- Ru2CoCuAl2 (Cmmm): WC average DOS within approximately ±0.2 eV of the Fermi level 0.833 states/eV per atom, degree of spin polarisation around E_F -23.42 %, maximum atom-resolved spin moment 1.183 Bohr magnetons
- (100)-oriented WMoN2 surface (Imm2), d_slab = 5.7 Å: PBE (remark: doubtful) average DOS within approximately ±0.2 eV of the Fermi level 0.374 states/eV per atom
- (10-10)-oriented HfN surface (P63/mmc), d_slab = 5.4 Å: PBEsol average DOS within approximately ±0.2 eV of the Fermi level 0.331 states/eV per atom
- (110)-oriented NiRu surface (P4/mmm), d_slab = 7.2 Å: r2SCAN average DOS within approximately ±0.2 eV of the Fermi level 1.604 states/eV per atom